Calculated properties

We ran scalar-relativistic LDA on a two-atom system of uncharged Sb and Pt in free space (zero of energy at infinitely separated atoms, lowest electronic state obtained) (remark: not checked against measurements) and found that its interatomic potential energy U(r) at r = 0.4 Å is 8572.5 eV, its interatomic potential energy U(r) at r = 0.45 Å is 5964.9 eV, its interatomic potential energy U(r) at r = 0.5 Å is 4296.0 eV, its interatomic potential energy U(r) at r = 0.6 Å is 2389.1 eV, its interatomic potential energy U(r) at r = 0.7 Å is 1374.3 eV and its interatomic potential energy U(r) at r = 0.8 Å is 812.6 eV.
When the reaction O-H* + SiH3(NSi2H6) → O-SiH2(NSi2H6)* + H2 (first ligand exchange) on amorphous SiO2 with 4.1 OH per nm² (1.45 nm² cell) is calculated with r2SCAN+rVV10 (remark: this method missed its lab check on barriers; one patch of a glass that a learned potential made), the Ea (relative to the adsorbed state) is 1.39 eV, the transition-state energy relative to the separated reactants is 0.70 eV, the ΔE‡_rev (adsorbed products) is 2.11 eV and the ΔE‡_overall, largest rise from any state to a subsequent one, desorption step included is 1.39 eV.
When the gas-phase reaction TiMe(OMe)3 → Ti(OMe)3 + Me is calculated with a collision-limit estimate on PBE0-D3(BJ) (remark: not checked against measurements), the log₁₀ of the upper-bound high-pressure-limit rate coefficient in s⁻¹ at 200 °C is -5.7, the log₁₀ of the upper-bound high-pressure-limit rate coefficient in s⁻¹ at 300 °C is -1.2 and the log₁₀ of the upper-bound high-pressure-limit rate coefficient in s⁻¹ at 400 °C is 1.9.
When Ca on Ga's site at the intrinsic stacking fault on (111) in GaP (space group F-43m) (charge -1) is calculated with r2SCAN (VASP) (remark: not checked against measurements; uncertain by about 0.005 eV from the potential step across the fault), the dopant segregation energy at the site closest to the fault plane, taken from the side of the polar fault with the lower dopant energy, negative values meaning segregation is favored is -0.196 eV.
When the removal of one surface atom as GeI(g) on Ge(111), with one H on each top Ge atom, after replacing 7.2 H per nm² by I (1.25 nm² cell) is calculated with r2SCAN+rVV10 (remark: not checked against measurements; an upper bound), the lowest removal energy found among the sites, with any ligands supplied by the surface is 4.33 eV.
We ran r2SCAN+rVV10 on HfO2:Co (6.25 cat%) in the monoclinic P21/c phase with compensating V_O on 3.12% of sites (zero stress, one Hf30Co2O62 special quasirandom structure (SQS)) (remark: not checked against measurements) and found that its E − E_Pca2_1 is -50.4 meV per formula unit.
We ran HISS on H at an interstitial site in amorphous In-Ga-Zn oxide (In:Ga:Zn = 5:1:3 at. ratio) (sample #5, 168 atoms) (remark: a learned potential made the glass; not checked against measurements) and found that its (+1/-1) transition level below the conduction band minimum (most stable site for each charge state, hydride only for charge -1) is -0.98 eV and its +1/-1 transition level depth below the conduction band edge, from the global-minimum site of each charge state is -0.71 eV.
We ran HSE06 ΔSCF on r2SCAN geometries on a Zn atom (neighbours O at 1.92 and 1.94 Å; H at 1.53 Å; nearest metal Zn at 2.87 Å; 1.53 Å from the defect) at an O vacancy holding one H (charge -1; as H on metal; the missing O was bonded to 2 In and 1 Zn; nearest metals In at 1.4 Å, In at 2.4 Å, Zn at 2.6 Å, Ga at 3.1 Å and In at 3.7 Å) in underdense amorphous InGaZnO4 of density 4.75 g/cm³ (remark: not checked against measurements; a learned potential made the glass; metals trap two of the electrons, and in HSE06 such forms are almost never as stable as charge +1; without the cell's charged background, about 0.2 eV higher per unit of positive charge) and found that its EB(Zn 2p) − ⟨EB(Zn 2p, defect-free film)⟩ is -0.84 eV.
When outward diffusion of O at the Al(111) surface (2.0 O atoms/nm², from its most stable site up to 2.15 Å deep to that on the surface) is calculated with rev-vdW-DF2, the overall activation barrier Ea (not ZPE-corrected) is 1.03 eV, the change in the energy barrier on including zero-point energy is -0.03 eV and the kinetic prefactor (300 °C) is 9.6e+12 s⁻¹.
When lone W adatom on a suspended 1H-MoS2 sheet, one layer thick, strained 2% in biaxial tension, with two nearest S vacancies on opposite surfaces (at the site where it adsorbs) is calculated with r2SCAN+rVV10, the QTAIM charge of W is 0.36 e, the m_Hirshfeld(W) is 0.00 μ_B, the total spin moment of the cell is 0 μ_B, the shortest tungsten–molybdenum distance is 2.40 Å and the shortest tungsten–sulfur distance is 2.61 Å.
When the reaction Al(C2H5)* + H* → Al* + C2H6* on Al/Ni-terminated NiAl(110) is calculated with harmonic transition-state theory on RPBE//rev-vdW-DF2, the log10 k_fwd (s⁻¹ per site, unit coverages) at 200 °C is -6.3, the log10 k_fwd (s⁻¹ per site, unit coverages) at 300 °C is -3.0, the log10 k_fwd (s⁻¹ per site, unit coverages) at 400 °C is -0.6 and the log10 of the reverse rate constant in s⁻¹ at 300 °C, per site at unit coverages is 1.2.
We ran rev-vdW-DF2 on an epitaxial V film lattice-matched in plane to bare cubic TaN(100) (remark: the same calculation in r2SCAN+rVV10 missed its lab check on wetting; a layer relaxed to another structure in this method; a soft, vacancy-free slab, unlike the real crystal; the slab's layers can slide, which moves energies by 0.2 eV) and found that its layer 3 addition energy per atom, relative to the equilibrium bulk metal is -0.11 eV.